Computed values

## Pt3Ni (P-6m2)
HSE results
density of states within about 0.4 eV of the Fermi level: 0.511 states/eV per atom
spin polarisation near the Fermi level: -6.64 %
largest spin moment on one atom: 1.360 μB

## LaPt4CuGa2 (R-3m), Ga-site Zn (Zn_Ga), 1 in 8
HSE results
density of states within about 0.4 eV of the Fermi level: 0.344 states/eV per atom

## Ge5Si2C (Pm), neutral C monovacancy (V_C), 32-atom cell
r2SCAN+rVV10+SOC results
density of states within about 0.4 eV of the Fermi level: 0.174 states/eV per atom

## Y3Ag2Al7 (R-3m)
HSE results
density of states within about 0.4 eV of the Fermi level: 0.293 states/eV per atom
shear modulus (Hill average): 61.88 GPa
Young's modulus (Hill average): 150.6 GPa
elastic constant C11: 170.4 GPa
elastic constant C12: 41.14 GPa
elastic constant C13: 48.94 GPa

## La2Pd4Zn3In (P-4m2), neutral interstitial La (La_i), 30-atom cell
r²SCAN results
density of states within about 0.4 eV of the Fermi level: 0.543 states/eV per atom

## ZrTiSi (P31m), neutral Si monovacancy (V_Si) (next to 6 Ti and 3 Zr), 27-atom cell
r²SCAN results
density of states within about 0.4 eV of the Fermi level: 0.835 states/eV per atom

## Rh2Pd7 (P-31m), neutral Pd-on-Rh antisite, 27-atom cell
HSE results
density of states within about 0.4 eV of the Fermi level: 1.241 states/eV per atom

## MgIrP (P31m), neutral P vacancy (next to 6 Ir and 3 Mg), 27-atom cell
GGA-PBEsol results
density of states within about 0.4 eV of the Fermi level: 0.264 states/eV per atom

## Ba2GeBi5 (I4mm)
HSE12s results
density of states within about 0.4 eV of the Fermi level: 0.439 states/eV per atom

## ZrIrGa5 (P4/mmm), neutral Ir monovacancy (V_Ir), 28-atom cell
LDA results
density of states within about 0.4 eV of the Fermi level: 0.357 states/eV per atom

## Sr2Zn5Sn3 (P4mm), neutral Sr vacancy (next to 4 Sn and 12 Zn), 30-atom cell
r²SCAN results
density of states within about 0.4 eV of the Fermi level: 0.292 states/eV per atom

## Ti2TaMo2 (R-3m)
r2SCAN+rVV10 results
density of states within about 0.4 eV of the Fermi level: 1.036 states/eV per atom

## Ca4Au3Sb (I4/mmm), Au-site Ni (Ni_Au) (14-fold site), 1 in 12
r²SCAN results
density of states within about 0.4 eV of the Fermi level: 0.473 states/eV per atom
spin polarisation near the Fermi level: -9.77 %
largest spin moment on one atom: 0.608 μB

## SnGe (Cm), Ge-site Bi (Bi_Ge) (site 4 of 4), 1 in 16
SOGGA results
density of states within about 0.4 eV of the Fermi level: 0.236 states/eV per atom

## TaN (P-62m), Ta-site K (K_Ta) (6-fold site), 1 in 18
r²SCAN results
density of states within about 0.4 eV of the Fermi level: 0.177 states/eV per atom

## 4Hb-TaS2 (P6_3/mmc), Ta-site Sb (Sb_Ta) (site 1 of 2), 1 in 12
HSE06+D3(BJ) results
density of states within about 0.4 eV of the Fermi level: 0.438 states/eV per atom

## Sc2Rh3Ga (P-3m1), neutral Sc monovacancy (V_Sc) (site 1 of 3), 36-atom cell
HSE results
density of states within about 0.4 eV of the Fermi level: 0.245 states/eV per atom

## Sc3Si5 (P31m), Si-site Al (Al_Si) (6-fold site), 1 in 15
HSEsol results
density of states within about 0.4 eV of the Fermi level: 0.275 states/eV per atom

## LiBa3Ta2O9 (P-3m1), Nb substituting for Ta, 1 in 6
r2SCAN+SOC results
density of states within about 0.4 eV of the Fermi level: 0.639 states/eV per atom

## B1 LaSe
r²SCAN results
density of states within about 0.4 eV of the Fermi level: 0.551 states/eV per atom
highest zone-centre vibration of the computed cell: 180.2 cm⁻¹

## Sn5Te7 (P-3m1), Sn-site In (In_Sn) (site 2 of 3), 1 in 15
SCAN+rVV10 results
density of states within about 0.4 eV of the Fermi level: 0.464 states/eV per atom

## AgCuNiSn (R-3m)
GGA-PBEsol results
density of states within about 0.4 eV of the Fermi level: 0.419 states/eV per atom

## Fe7Co (R-3m)
r²SCAN results
density of states within about 0.4 eV of the Fermi level: 0.616 states/eV per atom
spin polarisation near the Fermi level: -54.58 %
largest spin moment on one atom: 2.870 μB

## BaIrRhB2 (I-4m2), B-site P (P_B), 1 in 10
r2SCAN+SOC results
density of states within about 0.4 eV of the Fermi level: 0.278 states/eV per atom